monoclinic hafnia, N_O-Si_Hf complex, charge +2, spin 1/2, on the O site with 3 Hf at a mean 2.08 Å, about C1 symmetry, nucleus: O with 3 Hf at 2.04 to 2.12 Å, 2.61 Å from the atom with the most spin
functional: hybrid DFT (HSE06)
isotropic ¹⁷O hyperfine coupling a: -14.9 MHz
axial ¹⁷O hyperfine coupling b (A∥ = a + 2b): -3.68 MHz
quadrupole coupling eQVzz/h of ¹⁷O: -0.83 MHz
field-gradient asymmetry η: 0.71
net spin on the atom (in its Voronoi cell): 0.023 electrons
net s spin on the atom (in its PAW sphere): 0.002 electrons

corundum (aluminum oxide), Ge_Al-H_i complex, charge +1, spin 1/2, about C1 symmetry, nucleus: O with 3 Al at 1.87 to 1.94 Å and 1 Ge at 2.14 Å, 2.14 Å from the atom with the most spin
functional: hybrid DFT (HSE06)
remark: this charge is never the stable one
isotropic ¹⁷O hyperfine coupling a: -76.9 MHz
axial ¹⁷O hyperfine coupling b (A∥ = a + 2b): -13.6 MHz
quadrupole coupling eQVzz/h of ¹⁷O: 2.33 MHz
field-gradient asymmetry η: 0.46
net spin on the atom (in its Voronoi cell): 0.084 electrons
net s spin on the atom (in its PAW sphere): 0.009 electrons

β-Ga2O3 (space group C2/m), Cr on Ga's site, charge 0, spin 3/2, on the Ga site with 6 O at a mean 2.00 Å, about Cs symmetry, nucleus: O with 2 Ga at 1.83 Å and 1 Cr at 1.96 Å, 1.96 Å from the atom with the most spin
functional: PBEsol on HSE06 geometries
isotropic ¹⁷O hyperfine coupling a: 3.66 MHz
axial ¹⁷O hyperfine coupling b (A∥ = a + 2b): -1.49 MHz
quadrupole coupling eQVzz/h of ¹⁷O: 6.28 MHz
net spin on the atom (in its Voronoi cell): 0.042 electrons

HZO (space group Pc, No. 7), C_O-H_i complex, polar orthorhombic phase, Hf and Zr in alternate (001) planes, charge 0, spin 1/2, on the O site with 2 Hf and 1 Zr at a mean 2.11 Å, about C1 symmetry, nucleus: O with 2 Hf at 2.05 to 2.16 Å and 1 Zr at 2.15 Å, 2.83 Å from the atom with the most spin
functional: r2SCAN on HSE06 geometries
remark: this charge is never the stable one; in a test radical the isotropic part was over 25% off the all-electron value
isotropic ¹⁷O hyperfine coupling a: -6.43 MHz
axial ¹⁷O hyperfine coupling b (A∥ = a + 2b): -3.51 MHz

zircon-type hafnium silicate, N_O-H_i complex, charge -1, spin 1/2, about C1 symmetry, nucleus: O with 1 Si at 1.61 Å and 2 Hf at 2.18 Å, 2.18 Å from the atom with the most spin
functional: hybrid DFT (HSE06)
remark: this charge is never the stable one
isotropic ¹⁷O hyperfine coupling a: 7.80 MHz
axial ¹⁷O hyperfine coupling b (A∥ = a + 2b): -1.37 MHz
net spin on the atom (in its Voronoi cell): 0.043 electrons
net s spin on the atom (in its PAW sphere): -0.001 electrons
net p spin on the atom (in its PAW sphere): -0.002 electrons

magnesium oxide, V_Mg defect, charge -1, spin 1/2, about C4v symmetry, nucleus: O with 5 Mg at 2.14 to 2.22 Å, with the most spin
functional: DD-PBE0 on HSE06 geometries
remark: HSE06, which gave the structure, may spread the hole too far
isotropic ¹⁷O hyperfine coupling a: -53.5 MHz
axial ¹⁷O hyperfine coupling b (A∥ = a + 2b): -124 MHz
quadrupole coupling eQVzz/h of ¹⁷O: -15.7 MHz
net spin on the atom (in its Voronoi cell): 0.840 electrons

alpha-quartz silica (space group P3221, No. 154), N_O-H_i complex, charge +1, spin 1/2, about C1 symmetry, nucleus: O with 2 Si at 1.59 to 1.63 Å, 2.62 Å from the atom with the most spin
functional: r2SCAN on HSE06 geometries
remark: in a test radical the isotropic part was over 25% off the all-electron value
isotropic ¹⁷O hyperfine coupling a: -7.58 MHz
axial ¹⁷O hyperfine coupling b (A∥ = a + 2b): -5.40 MHz

monoclinic zirconium dioxide (space group P21/c, No. 14), As_O defect, charge +2, spin 1/2, on the O site with 3 Zr at a mean 2.09 Å, about C1 symmetry, nucleus: O with 4 Zr at 2.14 to 2.31 Å, 2.81 Å from the atom with the most spin
functional: r2SCAN on HSE06 geometries
remark: this charge is never the stable one; in a test radical the isotropic part was over 25% off the all-electron value
isotropic ¹⁷O hyperfine coupling a: -20.4 MHz
axial ¹⁷O hyperfine coupling b (A∥ = a + 2b): -6.33 MHz

IGZO (space group P2/m, No. 10), Al_Ga-V_Zn complex, Ga and Zn ordered in rows, charge -1, spin 1/2, about C1 symmetry, nucleus: O with 1 Ga at 1.90 Å and 1 Zn at 1.99 Å, with the most spin
functional: r2SCAN on HSE06 geometries
remark: this charge is never the stable one; in a test radical the isotropic part was over 25% off the all-electron value
isotropic ¹⁷O hyperfine coupling a: -90.5 MHz
axial ¹⁷O hyperfine coupling b (A∥ = a + 2b): -112 MHz

zinc oxide, N_i defect, charge +1, spin 1, about Cs symmetry, nucleus: O with 4 Zn at 1.92 to 1.98 Å, 2.95 Å from the atom with the most spin, mean of 2 alike
functional: r2SCAN on HSE06 geometries
remark: in a test radical the isotropic part was over 25% off the all-electron value
isotropic ¹⁷O hyperfine coupling a: -5.87 MHz
axial ¹⁷O hyperfine coupling b (A∥ = a + 2b): -2.50 MHz

hexagonal germania, N_O defect, charge +1, spin 1, about C1 symmetry, nucleus: O with 2 Ge at 1.73 to 1.76 Å, 2.65 Å from the atom with the most spin
functional: PBEsol on HSE06 geometries
remark: a lower, rearranged state exists
isotropic ¹⁷O hyperfine coupling a: -9.73 MHz
axial ¹⁷O hyperfine coupling b (A∥ = a + 2b): -4.52 MHz
quadrupole coupling eQVzz/h of ¹⁷O: -6.99 MHz
net spin on the atom (in its Voronoi cell): 0.060 electrons

rutile titanium dioxide (space group P42/mnm, No. 136), Fe_Ti defect, charge +2, spin 2, about Cs symmetry, nucleus: O with 3 Ti at 1.91 to 2.01 Å, 4.09 Å from the atom with the most spin, mean of 2 alike
functional: PBEsol on HSE06 geometries
isotropic ¹⁷O hyperfine coupling a: -0.66 MHz
axial ¹⁷O hyperfine coupling b (A∥ = a + 2b): -1.21 MHz
net spin on the atom (in its Voronoi cell): 0.029 electrons

cubic diamond (carbon), O_C defect, charge -1, spin 1/2, about Cs symmetry, nucleus: O with 2 C at 1.39 Å, part of the defect, 2.03 Å from the atom with the most spin
functional: r2SCAN on HSE06 geometries
remark: in a test radical the isotropic part was over 25% off the all-electron value
isotropic ¹⁷O hyperfine coupling a: -49.7 MHz
axial ¹⁷O hyperfine coupling b (A∥ = a + 2b): -13.3 MHz

hexagonal lanthana, V_O defect, charge -2, spin 1, on the O site with 4 La at a mean 2.39 Å, about C3v symmetry, nucleus: O with 4 La at 2.34 to 2.43 Å, 4.64 Å from the atom with the most spin, mean of 3 alike
functional: hybrid DFT (HSE06)
isotropic ¹⁷O hyperfine coupling a: -0.77 MHz
axial ¹⁷O hyperfine coupling b (A∥ = a + 2b): -0.92 MHz
quadrupole coupling eQVzz/h of ¹⁷O: -0.62 MHz
field-gradient asymmetry η: 0.87
net spin on the atom (in its Voronoi cell): 0.033 electrons
net p spin on the atom (in its PAW sphere): 0.008 electrons

bixbyite indium(III) oxide (space group Ia-3, No. 206), N_O defect, charge +3, spin 1, about C1 symmetry, nucleus: O with 4 In at 2.15 to 2.25 Å, 2.86 Å from the atom with the most spin
functional: r2SCAN on HSE06 geometries
remark: in a test radical the isotropic part was over 25% off the all-electron value
isotropic ¹⁷O hyperfine coupling a: -4.23 MHz
axial ¹⁷O hyperfine coupling b (A∥ = a + 2b): -2.51 MHz

sinoite (disilicon dinitride oxide), B_Si-H_i complex, charge +1, spin 1/2, about C1 symmetry, nucleus: O with 1 B at 1.43 Å and 1 Si at 1.64 Å, 2.45 Å from the atom with the most spin
functional: PBEsol on HSE06 geometries
isotropic ¹⁷O hyperfine coupling a: -11.9 MHz
axial ¹⁷O hyperfine coupling b (A∥ = a + 2b): -8.50 MHz
quadrupole coupling eQVzz/h of ¹⁷O: -5.94 MHz
net spin on the atom (in its Voronoi cell): 0.051 electrons